Computed values

r2SCAN meta-GGA run on Sc2AsS [R-3m] finished: incompressibility = 96 GPa
r2SCAN+rVV10 run on Ga3AsTe2Se [Cm] finished: incompressibility = 44 GPa
r2SCAN+U+rVV10 run on MoZrO4 [I41/amd] finished: incompressibility = 276 GPa
r2SCAN meta-GGA run on CdMg [Pmma] finished: incompressibility = 51 GPa
r2SCAN meta-GGA run on Al2CdTi [P4/mmm] finished: incompressibility = 106 GPa
r2SCAN meta-GGA run on AgMn4Ti5 [P4/mmm] finished: incompressibility = 91 GPa
r2SCAN+U run on ULiO3 [R3c] finished: incompressibility = 92 GPa
r2SCAN meta-GGA run on Ta3ErO9 [P21/m] finished: incompressibility = 154 GPa
r2SCAN+rVV10 run on Au6TlRb3Se5 [P-62c] finished: incompressibility = 24 GPa
r2SCAN+rVV10 run on OsWSc [Cmcm] finished: incompressibility = 227 GPa
r2SCAN meta-GGA run on ScAuIn [P-62c] finished: incompressibility = 104 GPa
r2SCAN+rVV10 run on CaBa2P2 [Ibam] finished: incompressibility = 38 GPa
r2SCAN+U run on Mo3ScZnO8 [Cc] finished: incompressibility = 148 GPa
r2SCAN meta-GGA run on NaSrAs [P-62m] finished: incompressibility = 37 GPa
r2SCAN+rVV10 run on Ta2CuTe4 [Pm] finished: incompressibility = 70 GPa
r2SCAN meta-GGA run on TcAlGe [I4/mmm] finished: incompressibility = 141 GPa
r2SCAN+rVV10 run on Rb5As2Br2 [Cmce] finished: incompressibility = 16 GPa
r2SCAN meta-GGA run on Rh10GeAs4 [R-3m] finished: incompressibility = 208 GPa
r2SCAN meta-GGA run on Ti2Hf3Ge3 [P63/mcm] finished: incompressibility = 144 GPa
r2SCAN+rVV10 run on Sc4SeS4 [C2/m] finished: incompressibility = 76 GPa
r2SCAN+U run on NbTiSbO6 [P-1] finished: incompressibility = 115 GPa
r2SCAN meta-GGA run on Mo7Sc16AgO48 [Fmmm] finished: incompressibility = 186 GPa
r2SCAN meta-GGA run on CdAgY2 [P4/mmm] finished: incompressibility = 66 GPa
r2SCAN meta-GGA run on Tc2Ge [I4/mmm] finished: incompressibility = 267 GPa